compound & space group & case & functional & remark & result \\
\hline
Sr2PtAg & R3m & - & r²SCAN & - & density of states within about 0.2 eV of the Fermi level 0.638 states/eV per atom \\
BaPdZn$_3$ & Pm$\bar{3}$m, #221 & at p = 4 GPa & LDA & - & density of states within about 0.2 eV of the Fermi level 0.538 states/eV per atom \\
Fe$_4$IrPd$_3$ & P4/mmm, #123 & - & HISS & - & density of states within about 0.2 eV of the Fermi level 0.267 states/eV per atom; spin polarisation near the Fermi level -27.65 %; largest spin moment on one atom 3.630 μB \\
MgYCu$_2$ & P6$_3$/mmc, #194 & at p = 20 GPa & LDA (VWN) & - & density of states within about 0.2 eV of the Fermi level 0.695 states/eV per atom \\
Nb$_2$GeAs$_3$ & P$\bar{4}$m2, #115 & - & r²SCAN+rVV10 & - & density of states within about 0.2 eV of the Fermi level 0.242 states/eV per atom \\
Au$_6$InSn & Cmmm, #65 & - & r²SCAN & - & density of states within about 0.2 eV of the Fermi level 0.346 states/eV per atom \\
MgNi4Zn3 & P4/mmm & - & GGA-PBEsol & - & density of states within about 0.2 eV of the Fermi level 0.275 states/eV per atom; shear modulus (Hill average) 67.23 GPa; Young's modulus (Hill average) 175.3 GPa; elastic constant C11 227.8 GPa; elastic constant C12 86.69 GPa; elastic constant C13 133.5 GPa \\
Nb$_5$AlC$_2$ & P$\bar{6}$m2, #187 & at the lattice parameters of Zr$_5$AlC$_2$ & vdW-DF2 & - & density of states within about 0.2 eV of the Fermi level 0.976 states/eV per atom \\
HfNbSe$_2$Te$_2$ & C2/m, #12 & (100) biaxial strain, ε = -0.5% & HSE & - & density of states within about 0.2 eV of the Fermi level 0.335 states/eV per atom \\
TiPdAu6 & C2/m & +1% uniaxial strain along [100] & GGA-PBEsol & - & density of states within about 0.2 eV of the Fermi level 0.608 states/eV per atom; energy relative to the unstrained cell 0.481 meV/atom; uniaxial stress, positive in tension 0.847 GPa \\
Lu3InC & Pm-3m & +1.6% biaxial strain in the (110) plane, other dimensions held & r²SCAN & - & density of states within about 0.2 eV of the Fermi level 0.098 states/eV per atom; mean in-plane stress, positive in tension 3.648 GPa \\
Zr$_2$AgAuHg$_4$ & Amm2, #38 & - & GGA-PBEsol & - & density of states within about 0.2 eV of the Fermi level 0.560 states/eV per atom \\
La$_2$CoAg & P2$_1$/m, #11 & uniaxial strain ∥ [010]: -1.5% & r²SCAN & - & density of states within about 0.2 eV of the Fermi level 0.713 states/eV per atom \\
Au$_3$PO$_4$ & I$\bar{4}$2m, #121 & - & OFR2 & - & density of states within about 0.2 eV of the Fermi level 0.305 states/eV per atom \\
MnIr$_4$Al$_5$ & P4/mmm, #123 & at the lattice parameters of MnCo$_4$Al$_5$ & GGA-PBEsol & - & density of states within about 0.2 eV of the Fermi level 0.264 states/eV per atom; spin polarisation near the Fermi level -56.40 %; largest spin moment on one atom 1.154 μB; magnetocrystalline anisotropy (positive for an easy axis) 0.002 meV/atom; magnetocrystalline anisotropy per volume (positive for an easy axis) 0.034 MJ/m³; orbital moment of the most magnetic element 0.042 μB \\
hexagonal TaSi$_2$ & - & (0001) biaxial strain, ε = -1.5% & SCAN & - & density of states within about 0.2 eV of the Fermi level 0.362 states/eV per atom \\
V$_8$Ta & I4/mmm, #139 & (001) biaxial strain, ε = +1.5% & WC & - & density of states within about 0.2 eV of the Fermi level 1.635 states/eV per atom \\
Mo5Pt4Mn & P4/mmm & - & r²SCAN & doubtful & density of states within about 0.2 eV of the Fermi level 0.819 states/eV per atom \\
ordered Hf$_{0.5}$Zr$_{0.5}$PtPd$_2$ & P4/mmm, #123 & (110) biaxial strain, ε = +0.8% & GGA-PBEsol & doubtful: the average over energy may be far from the value at the Fermi level itself, and can even change the other way & density of states within about 0.2 eV of the Fermi level 0.255 states/eV per atom \\
Fe$_2$Pd$_3$Ni$_3$ & Pmmm, #47 & - & HISS & - & density of states within about 0.2 eV of the Fermi level 0.265 states/eV per atom; spin polarisation near the Fermi level -20.34 %; largest spin moment on one atom 3.533 μB \\
CoPd2 & Immm & - & PBEsol+SOC & - & density of states within about 0.2 eV of the Fermi level 0.976 states/eV per atom; largest spin moment on one atom 2.009 μB; largest orbital moment on one atom, in size 0.097 μB \\
Fe$_5$SbAs$_3$ & Imm2, #44 & - & r²SCAN & - & density of states within about 0.2 eV of the Fermi level 0.622 states/eV per atom; spin polarisation near the Fermi level -42.62 %; largest spin moment on one atom 2.880 μB \\
Y2CoNi4Si3 & P-4m2 & at 4 GPa & GGA-PBEsol & - & density of states within about 0.2 eV of the Fermi level 0.825 states/eV per atom; spin polarisation near the Fermi level -20.37 %; largest spin moment on one atom 1.430 μB; magnetocrystalline anisotropy (positive for an easy axis) -0.040 meV/atom; magnetocrystalline anisotropy per volume (positive for an easy axis) -0.455 MJ/m³; orbital moment of the most magnetic element 0.098 μB \\
BaAl$_2$NbO$_6$ & I$\bar{4}$2m, #121 & - & GGA-PBEsol & - & density of states within about 0.2 eV of the Fermi level 0.590 states/eV per atom \\